First-principles data

## Ag3CuNi2Sn2 in Pm, monoclinic, biaxially strained by -2% in the (001) plane
PBEsol results
longest distance from Ni to its first shell of neighbours: 3.074 Å
strain normal to the (001) plane: 2.805 %

## Al2SeS, sheet, +6% biaxial strain in its plane
RPBE results
ionization potential: 5.7 eV

## AgCu2Br3 in Cmcm, orthorhombic
AM05 results
remark: doubtful: it relaxed to a cell whose proportions differ from the given one's by over 8%
volume: 29 Å³ per atom

## Zn4Se2STe in Pm, +1.5% biaxial strain in the (010) plane, other dimensions held
HSE06@PBE results
calculated smallest direct gap: 1.535 eV

## Sc3YIn2B3N9 in P31m, trigonal
LDA results
remark: doubtful: it includes the strain energy of another functional's geometry
energy of formation: -1.0 eV per atom

## Lu2ScTl9 in P-3m1, trigonal
PBE results
volume: 27 Å³ per atom

## PbSi4CGe4 in Imm2, orthorhombic, biaxially strained by +3% in the (001) plane
PBE results
density of states within about 0.2 eV of the Fermi level: 0.104 states/eV per atom
energy relative to the unstrained cell: 14.68 meV/atom
mean in-plane stress, positive in tension: 3.627 GPa

## Mg3ZnO4 in P4/mmm
PBE+D3(BJ) results
energy relative to the P3m1 structure: -88.17 meV/atom

## Ti5Ga4 in P63/mcm, hexagonal, +3% [0001] uniaxial strain
r2SCAN results
density of states within about 0.4 eV of the Fermi level: 1.005 states/eV per atom
energy relative to the unstrained cell: 7.600 meV/atom
uniaxial stress, positive in tension: 5.257 GPa

## Pb4SeSTe2 in P4/mmm, tetragonal, +3% [001]/[110] shear strain
PBEsol results
calculated band gap: 0.0 eV

## Cd2AsCl in P3m1, +2% uniaxial strain along [0001], other dimensions held
MACE-MPA-0 (machine-learned potential) results
remark: doubtful: it relaxed to a cell whose proportions differ from the given one's by over 8%
lowest optical phonon at the zone centre (negative if imaginary): -26.37 cm⁻¹

## SnSb in P63/mmc, hexagonal
PBEsol results
remark: doubtful: it includes the strain energy of another functional's geometry
energy relative to the P-6m2 structure: -78.18 meV/atom